Computed values

P42/nmc-phase ZrO2 whose cation sites are 3.12% Ba and whose O sites are 1.56% vacant, the vacancies compensating the dopant, clamped to the polar phase's (111) plane at +1% biaxial strain, in its own lowest orientation, one quasi-random Zr31BaO63 cell by r2SCAN+rVV10 (remark: not checked against measurements; the tetragonal cell is distorted, and is tetragonal only on average) -> shortest axis of the pseudocubic unit cell 5.120 Å, pseudocubic lattice parameter b_pc, with a_pc ≤ b_pc ≤ c_pc 5.139 Å, largest pseudocubic lattice parameter 5.215 Å
a Si vacancy near the interface of pseudomorphic Si0.75Ge0.25 on Si(001), 3.4 Å into the Si0.75Ge0.25 from interface 1, at a site bonded to 4 Si by r2SCAN (remark: one site in one model; one charge is only metastable; the same calculation in HSE06 missed its lab check) -> (+2/+1) charge transition level above the VBM of Si0.75Ge0.25 -0.26 eV
O vacancy in a stack of amorphous HfO2 and amorphous SiO2 between TiN(001) electrodes with 1.7 more O per nm², 4.5 Å from the electrode's outer plane at interface 1 (with the amorphous HfO2), in the amorphous HfO2, at a site bonded to 3 Hf, 8.6×10¹³ per cm² by HSE06 (remark: one site in one model; only metastable here; not checked against measurements) -> defect formation energy, E_F set by the metal electrode, μ from the total energy of the O2 molecule 6.61 eV, energy cost of moving oxygen from this site to an interstitial site deep in the electrode (negative when favourable) 8.24 eV, scavenging energy for moving this site's O into an existing N vacancy in the electrode (negative = favourable) 2.63 eV, energy to move O from this site to the nearer interface (negative if favorable) 2.10 eV
sapphire (aluminum(III) oxide), vanadium at the Al position, charge -1, 3 unpaired electrons, no free-carrier scattering, 1e20 defects/cm³ by HSE06 (partly with r2SCAN force constants) + T-matrix and Boltzmann transport (remark: the same calculation in r2SCAN missed its lab check on dopants that give free carriers; leaves out scattering by the defect's spin or reorientation) -> mean inverse phonon lifetime at 2 THz from the defect mass difference alone 0.063 ns⁻¹, mean inverse phonon lifetime at 3 THz from the defect mass difference alone 0.38 ns⁻¹, mean inverse phonon lifetime at 4 THz from the defect mass difference alone 1.6 ns⁻¹, mean inverse phonon lifetime at 6 THz from the defect mass difference alone 25 ns⁻¹, mean inverse phonon lifetime at 8 THz from the defect mass difference alone 59 ns⁻¹, mean inverse phonon lifetime at 12 THz from the defect mass difference alone 29 ns⁻¹
amorphous Si40C44H60 (SiC:H, [H] = 42 at.%), reaction Si-H + NH3 → Si-NH2 + H2 of one molecule with one Si-H bond, at one 1.5 Å bond picked for a low product, with the attacked Si bonded to 1 H and 3 C, and the leaving H to 1 Si by r2SCAN+rVV10 (remark: barely checked against measurements; the glass is a bond-switching model; other bonds change too; probably about 0.2 eV too low, to judge by coupled cluster on molecules) -> saddle-point energy (isolated molecule + pristine glass taken as zero) 1.71 eV
wurtzite AlN alloyed with Li and P at 12.5% and 12.5% of the cation sites, respectively, stress-free, one quasi-random Al36Li6P6N48 cell by HSE06 -> ε_11^S (static, ⊥ c) 9.29, ε_33^S (static) 11.11
NiHg4 (space group Im-3m), r2SCAN structure by HSE06 -> areal ballistic conductance for transport normal to the (001) plane 0.305 ×10¹⁵ S/m², areal ballistic conductance for transport normal to the (110) plane 0.325 ×10¹⁵ S/m², areal ballistic conductance for transport normal to the (111) plane 0.341 ×10¹⁵ S/m²
hydroxylated ZrO2(-111) in the monoclinic phase, with 4.5 bridging OH/nm², reaction C4H10O3P* + H2O → BuPO3H2 + OH* at a full inhibitor layer of butylphosphonic acid (bound by BuPO3H2 + OH* → PC4H10O3* + H2O; 4.5 per nm²), 1.33 nm² cell, gas at 10 Pa by transition-state theory on optB88-vdW//r2SCAN+rVV10 (remark: r2SCAN+rVV10 missed its lab check on layers' densities and losses; a higher saddle may lie on the way; other bonds change too; the reference surface relaxed to a lower form) -> base-10 logarithm of the per-site net rate in s⁻¹ at 150 °C, assuming no competing reactions -13.5, base-10 logarithm of the per-site net rate in s⁻¹ at 250 °C, assuming no competing reactions -9.0, base-10 logarithm of the per-site net rate in s⁻¹ at 350 °C, assuming no competing reactions -6.0, base-10 logarithm of the per-site net rate in s⁻¹ at 450 °C, assuming no competing reactions -3.9
gas-phase reaction Ti(nPr)(NMe2)3 → TiH(NMe2)3 + propene by transition-state theory on r2SCAN-D4//PBE0-D3(BJ) (remark: not checked against measurements) -> log10[k∞(200 °C)/s⁻¹] -2.9, log10[k∞(300 °C)/s⁻¹] -0.1, log10[k∞(400 °C)/s⁻¹] 1.9
SiHOC(CH3)(CHC(CH3)(O)) adsorbed on Rh(211) by r2SCAN+rVV10//rev-vdW-DF2 (remark: the same calculation in rev-vdW-DF2 missed its lab check; a bond is so stretched that an adsorbate may be little more than its pieces; some starts fell apart, so it may be short-lived; the slab's lower magnetic state isn't used) -> formation energy ΔE_f with respect to gaseous CH4, H2O, SiH4 and H2 1.40 eV
(0001) surface of ruthenium carrying 1.0 F per nm² on the terrace, etch step *RuOF + *F → RuOF2(g) (the Ru is an adatom, and takes F from the terrace), 1.01 nm² cell by RPBE//r2SCAN+rVV10 (remark: not checked against measurements) -> reverse barrier from the adsorbed products 0.24 eV
neutral Be atom interacting with a neutral Cu atom in vacuum, lowest electronic state found, relative to the separate atoms by scalar-relativistic r2SCAN (remark: not checked against measurements) -> interatomic potential at 0.1 Å 8265.8 eV, interatomic potential at 0.125 Å 5763.9 eV, interatomic potential at 0.15 Å 4199.8 eV, interatomic potential at 0.2 Å 2401.8 eV, interatomic potential at 0.25 Å 1471.7 eV, interatomic potential at 0.3 Å 956.5 eV
Σ25 (430)[001] symmetric tilt grain boundary in diamond-cubic Si by HSE06 (remark: not checked against measurements; may depend on the cell's size) -> GBE (grain boundary energy) 0.666 J/m^2
ordered Si0.5Ge0.5 (space group F-43m), silicon recoil atom, bonded to 4 Ge, 144-atom cell at 0 K, kicked about 3° off [111], 3° from pointing at a bonded neighbour, on a line that passes 0.1 Å from the Ge atom 2.4 Å ahead by r2SCAN molecular dynamics (remark: not checked against measurements; from the kinematics of one head-on collision with a free atom) -> E_min of H ions to transfer E_d (any surviving defect) 112 eV, E_min of He ions to transfer E_d (any surviving defect) 34.3 eV, E_min of B ions to transfer E_d (any surviving defect) 18.7 eV, E_min of F ions to transfer E_d (any surviving defect) 15.6 eV, E_min of Ar ions to transfer E_d (any surviving defect) 15.5 eV, E_min of As ions to transfer E_d (any surviving defect) 18.9 eV
monoclinic HfO2 (space group P21/c), C on O's site next to interstitial F, charge 0, spin 1/2, on the O site with 3 Hf at a mean 2.08 Å, about C1 symmetry by DD-PBE0 on HSE06 geometries (remark: a lower, rearranged state exists) -> integrated spin density summed over all C sites 0.68 electrons, integrated spin density summed over all F sites 0.03 electrons, integrated spin density summed over all Hf sites 0.07 electrons, integrated spin density summed over all O sites 0.23 electrons
polar o-Hf0.5Zr0.5O2 co-doped on the cation sublattice with Lu (6.25%) and Ta (6.25%), stress-free, one quasi-random Hf14Zr14Lu2Ta2O64 cell by r2SCAN+rVV10 (remark: not checked against measurements) -> unit-cell edge length a 5.250 Å, lattice constant b 5.042 Å, c-axis lattice constant 5.065 Å